We ran HSE06-D3(BJ) on r2SCAN+rVV10 geometries on one H atom on unsupported pristine monolayer MoS<sub>2</sub> in the 1H phase (remark: barely checked against measurements) and found that its binding energy E<sub>b</sub> at the lowest-energy site (with respect to the isolated atom, positive for binding) is 0.77 eV and its ΔE relative to ½ H<sub>2</sub>, deepest site is 1.49 eV.
When the gas-phase dissociative electron attachment e⁻ + SePhCl → SePh + Cl⁻ is calculated with CCSD(T)//ωB97X-D3(BJ) (remark: not checked against measurements), the thermodynamic threshold energy at 0 K is -1.05 eV.
We ran RPBE on O diffusion along the Σ9 (114)[1-10] STGB in bcc W (remark: the same calculation in r2SCAN missed its lab check) and found that its energy of the segregated solute minus that at its most stable site in bulk W is -2.84 eV.
When the densely packed, square-faceted A step on the (111) facet of Ni (space group Fm-3m) (no reconstruction, monolayer-high, from the (557) vicinal surface with 12.0 Å wide terraces) is calculated with r2SCAN+rVV10 on rescaled PBEsol geometries (remark: this method missed its lab check), the energy to form one repeat length of step edge is 471 meV and the step formation energy β per unit length is 191.9 meV/Å.
When silver at the (11-22)[1-100] symmetric tilt grain boundary in hcp ruthenium (A = 0.95 nm² per solute) is calculated with GGA-PBEsol (remark: only its sign in r2SCAN was checked against measurements), the Rice-Wang change in cleavage work per impurity atom (negative when embrittling), impurity at its minimum-energy site on either cleaved surface is -1.86 eV.
We ran PBEsol ΔSCF on r2SCAN+rVV10 geometries on a C atom (in C4H10O2Sb; bonded to 2 H, O and C; one of 2 alike) of the adsorbed product of the step N-H* + Sb(OEt)3 → N-Sb(OEt)2* + EtOH on β-Si3N4(0001) with 6.0 NH2 and 6.0 NH per nm² (coverage 0.67 per nm²) (remark: its lab check passed, but had no case like this; the product may have lower forms; less sure, as electrons probably drifted into a level that the hole pulls down) and found that its C 1s binding energy (referenced to the vacuum level of the adsorbate-free surface, calibrated to one measured line) is 290.04 eV.
When a surface N atom (bonded to 3 Ga, and to C of the adsorbate; 0.1 Å above the adsorbate-free surface's top heavy atom) beside reacted Pt(MeCp)Me3 (split into C8H13Pt (on Ga and N) and CH3 (on Ga)) on bare GaN (10-10) substrate (areal coverage of 1.01 per square nanometer) is calculated with r2SCAN+rVV10 (remark: other products may be lower), the shortest N–Ga bond length is 1.92 Å, the largest bond length d(N–Ga) is 2.01 Å and the surface–adsorbate N–C bond length is 1.49 Å.
When a ferroelectric Pca2_1 HfO<sub>2</sub>(001) film sandwiched between Mo(110) electrodes under short-circuit conditions (8 cation planes thick, bcc Mo strained to fit the film, abrupt single-domain model, polarization counted from cubic fluorite, with 1 O removed for each outermost cation at its top interface, polarized away from the top interface, planes counted from the interface that the polarization points away from) is calculated with r2SCAN+rVV10 (remark: not checked against measurements), the mean cation Bader charge q<sub>Bader</sub> in cation plane 1 is 2.11 e, the mean cation Bader charge q<sub>Bader</sub> in cation plane 2 is 2.65 e, the mean cation Bader charge q<sub>Bader</sub> in cation plane 3 is 2.65 e, the mean cation Bader charge q<sub>Bader</sub> in cation plane 4 is 2.65 e, the mean cation Bader charge q<sub>Bader</sub> in cation plane 5 is 2.66 e and the mean cation Bader charge q<sub>Bader</sub> in cation plane 6 is 2.66 e.
We ran HISS on interstitial oxygen close to the interface of a-HfO<sub>2</sub> on 1L MoS<sub>2</sub> (0.1 Å into the monolayer MoS2 from interface 1, bonded to 1 S at charge 0, bonded to 1 H + 1 Hf at charge -2) (remark: one site in one model; the defect moves or rebonds away from this site; the same calculation in HSE06 missed its lab check) and found that its energy separation from the monolayer MoS<sub>2</sub> VBM up to the (0/-2) transition level is 1.71 eV.
When an O atom (bonded to 5 Zn; 3.65 Å from the defect) at interstitial H (charge +1; as a hydroxyl; nearest metals Ga at 2.5 Å, Zn at 2.6 Å, Zn at 2.9 Å, Zn at 2.9 Å and Zn at 3.0 Å) in a-Ga-Zn-O (cation ratio Ga:Zn = 1:5) is calculated with HSE06 on r2SCAN geometries (remark: such values missed their lab check; a learned potential made the glass), the ¹⁷O quadrupole coupling constant (C_Q) is 2.39 MHz.
We ran HSE06 hybrid DFT on the complex formed by a fluorine-on-oxygen substitution and a magnesium-on-hafnium substitution in ferroelectric orthorhombic HfO<sub>2</sub> (charge 0, spin 1/2, on the O site with 3 Hf at a mean 2.10 Å, about C1 symmetry, nucleus: O with 2 Hf at 2.00 to 2.09 Å and 1 Mg at 2.16 Å, 2.62 Å from the atom with the most spin) (remark: this charge is never the stable one; the electron may be partly the host's own) and found that its ¹⁷O Fermi contact term is -9.51 MHz, its electron–nuclear dipolar coupling constant T for ¹⁷O (A∥ = A<sub>iso</sub> + 2T) is -8.42 MHz, its ¹⁷O quadrupolar coupling constant C<sub>Q</sub> is -1.24 MHz, its η<sub>Q</sub> is 0.66, its integrated spin magnetization in the atom's Voronoi volume is 0.047 electrons and its integrated s spin density inside the atomic PAW sphere is 0.002 electrons.
When outward diffusion of P at the Rh(100) surface (1.7 P atoms/nm², from its most stable site 2.15 to 4.3 Å deep to that on the surface) is calculated with rev-vdW-DF2 (remark: not checked against measurements; a host atom moved far off its site; the saddle leads to a state with a displaced host atom), the overall activation energy (no ZPE) is 0.52 eV, the ZPE(TS) − ZPE(IS) is -0.01 eV and the kinetic prefactor (300 °C) is 5.2e+12 s⁻¹.
When a surface Ir atom (bonded to 9 Ir, and to O of the adsorbate; 1.2 Å below the adsorbate-free surface's top heavy atom; one of 3 alike) beside intact adsorbed Ti(OMe)4 on Ir(111), with a quarter layer of O in fcc hollows (2×2) (coverage 0.98 per nm²) is calculated with r2SCAN ΔSCF on r2SCAN+rVV10 geometries (remark: its lab check passed, but had no case like this; a bond of the surface opens), the binding energy of the Ir 4f7/2 photoemission line (zero at the Fermi level, calibrated using one measured line) is 60.77 eV, the Ir 4f7/2 BE shift from the substrate signal is -0.04 eV, the initial-state Ir 4f7/2 chemical shift referenced to the substrate signal is -0.07 eV and the final-state contribution to the Ir 4f7/2 core-level shift relative to the substrate peak is 0.03 eV.
We ran r2SCAN + one-dimensional multiphonon theory with HSE06 coupling on a nickel-on-zirconium substitution in monoclinic ZrO<sub>2</sub> (space group P2<sub>1</sub>/c) (μ<sub>tot</sub>(q = +1) = 1 μB, μ<sub>tot</sub>(q = 0) = 2 μB) (remark: the same atoms are lower as another defect; the spin is unsure; a lower electronic state was found; the host also self-traps holes; such values missed their lab check badly, and real capture can be far faster) and found that its hole capture cross-section σ<sub>p</sub> at 300 K via direct multiphonon emission, defect charge q = 0 before capture is 4.3e-16 cm².
We ran r2SCAN on HSE06 geometries on a rhenium-on-aluminum substitution in α-Al<sub>2</sub>O<sub>3</sub> (charge -1, spin 1/2, about C1 symmetry, nucleus: Al with 6 O at 1.81 to 1.98 Å, 3.47 Å from the atom with the most spin) and found that its ²⁷Al nuclear quadrupole coupling constant (NQCC) is -4.08 MHz and its integrated spin magnetization in the atom's Voronoi volume is 0.003 electrons.
When a C atom (in C4H10AlO; bonded to 3 H and Al) of reacted AlMe2(OiPr) (split into C4H10AlO (on Ge and Si) and CH3 (on Si)) on adsorbate-free (100) surface of Si<sub>0.5</sub>Ge<sub>0.5</sub> with p(2×2)-ordered tilted dimers (areal coverage of 0.82 per square nanometer) is calculated with r2SCAN ΔSCF on r2SCAN+rVV10 geometries (remark: not checked against measurements; one random arrangement of the alloy; other products may be lower), the ΔBE(C 1s) vs. C bonded to 3 H and Al in AlMe2(OiPr)(g) is -0.71 eV, the initial-state part of the C 1s shift (relative to C bonded to 3 H and Al in gaseous AlMe2(OiPr)) is 1.32 eV and the final-state contribution to the C 1s core-level binding-energy shift relative to C bonded to 3 H and Al in gas-phase AlMe2(OiPr) is -2.03 eV.
We ran binary-encounter-Bethe (BEB) theory on G0W0 levels//ωB97X-D3(BJ) on gaseous C2F3Br (name: bromotrifluoroethylene) (remark: not checked against measurements) and found that its electron energy at the ionization cross section maximum is 92 eV.
When the complex formed by a carbon-on-arsenic substitution and the boron vacancy in cubic BAs (trigonal C_3v center, charge q = 0) is calculated with RPBE at r2SCAN's lattice (remark: another spin is lower in r2SCAN), the mean bond length d_C–B from the defect C to its 3 nearest B atoms (64-atom host supercell, 1×1×1 k-mesh) is 1.620 Å.
We ran PBEsol ΔSCF on r2SCAN+rVV10 geometries on a C atom (bonded to 3 H and N; one of 6 alike) of intact adsorbed HfCp(NMe2)3 on uncovered (110) face of molybdenum (areal coverage of 0.89 per square nanometer) (remark: not checked against measurements; partly dissociated, with a bond stretched by over 18%; the hole is probably overscreened in this small cell; a charge-transfer final state, so the main line may lie higher) and found that its ΔBE(C 1s) vs. C bonded to 3 H and N in HfCp(NMe2)3(g) (adsorbate-free surface work function added) is 0.05 eV.
We ran PBEsol on HSE06 geometries on the complex formed by an aluminum-on-hafnium substitution and a scandium-on-hafnium substitution in ordered Hf<sub>0.5</sub>Zr<sub>0.5</sub>O<sub>2</sub> (space group Pc) (polar orthorhombic phase, Hf and Zr in alternate (001) planes, charge -1, spin 1/2, about C1 symmetry, nucleus: Al with 6 O at 1.91 to 2.01 Å, part of the defect, 1.91 Å from the atom with the most spin) (remark: this charge is never the stable one) and found that its ²⁷Al nuclear quadrupole coupling constant (NQCC) is -4.16 MHz and its integrated spin magnetization in the atom's Voronoi volume is -0.007 electrons.
When the band of the Si-O stretch of OH bonded to Si (mixed with the motion of the slab's own bonds; bend of OH bonded to Si; the higher in wavenumber of 2 such; 2 modes per cell) at the reacting site after the step O-H* + SiMe3(OEt) → O-SiMe2(OEt)* + CH4 on α-cristobalite SiO2(101) with 4.9 single silanols per nm² (1.6 nm² cell) is calculated with r2SCAN+rVV10 (remark: such values missed their lab check in r2SCAN+rVV10; the product may have lower forms), the harmonic vibrational frequency (intensity-weighted average) is 980 cm⁻¹ and the harmonic frequency with H replaced by D is 949 cm⁻¹.
When nickel at an interstitial site in alpha-Ga<sub>2</sub>O<sub>3</sub> (defect charge +2, spin magnetic moment 2 μ<sub>B</sub>) is calculated with HSE06 hybrid DFT, the distance between Ni and its 6 nearest O neighbours is 2.02 Å, the Ni–O bond-stretching stiffness for each of the 6 O atoms closest to Ni is 5.6 eV/Å², the distance between Ni and its 2 nearest Ga neighbours is 2.33 Å and the Ni–Ga bond-stretching stiffness for each of the 2 Ga atoms closest to Ni is 8.4 eV/Å².
We ran DFT-LDA on Na/Nb co-doped BaTiO<sub>3</sub> perovskite (1 Na replacing Ba and 1 Nb replacing Ti per 8 f.u.) (one SQS realization, zero-stress geometry, s.g. R3m) (remark: not checked against measurements) and found that its calculated bandgap energy is 2.00 eV.
When the fragmentation of adsorbed SiH<sub>2</sub>I<sub>2</sub> into adsorbed SiHI<sub>2</sub> and one hydrogen adatom on the Si-terminated (112) face of tetragonal WSi<sub>2</sub> with silicon predeposited at an areal density of 14.5 atoms/nm² (supercell area of 1.24 nm²) is calculated with harmonic transition-state theory on rev-vdW-DF2 (remark: this method missed its lab check on clean surfaces' barriers; the surface itself rearranges; the layer rearranges into a lower form than its reference; an adsorbed state may be short-lived; the search may have missed a lower arrangement of the layer), the log10(k<sub>f</sub>/s⁻¹) at 200 °C is 9.7, the log10(k<sub>f</sub>/s⁻¹) at 300 °C is 10.2 and the log10(k<sub>f</sub>/s⁻¹) at 400 °C is 10.5.